Calculated properties

Within PBEsol on HSE06 geometries, a defect pair of a N vacancy and Ge at the Al position in aluminium nitride (AlN) (charge +1, spin 1/2, about Cs symmetry, nucleus: Al with 3 N at 1.86 to 1.87 Å, 3.14 Å from the atom with the most spin) (remark: the isotropic part lacks core polarization) is found to have a ²⁷Al Fermi contact coupling A_iso of 78.6 MHz and a ²⁷Al anisotropic hyperfine constant b (A∥ = a + 2b) of 8.48 MHz.
Within r²SCAN on HSE06 geometries, a defect pair of Y at the Al position and La at the Al position in alpha-aluminium oxide (charge +2, spin 1, about C1 symmetry, nucleus: Al with 5 O at 1.78 to 2.01 Å, 2.28 Å from the atom with the most spin) (remark: the isotropic part lacks core polarization) is found to have a ²⁷Al Fermi contact coupling A_iso of -7.16 MHz and a ²⁷Al anisotropic hyperfine constant b (A∥ = a + 2b) of -0.21 MHz.